Computed values

crystal & symmetry & case & method & Bader charge of the Zn atom in charge state +2 [e] & Bader charge of the Zn atom in charge state +1 [e] & Bader charge of the Zn atom in charge state 0 [e] \\
\hline
Al2SbAs & P-4m2 & interstitial Zn, an ordered alloy & r²SCAN+rVV10 & 0.53 & 0.20 & -0.10 \\